According to LDA, W2Ti (0001) in P-3m1, no. 164 (13.7 Å slab) has a workfunction of 3.80 eV.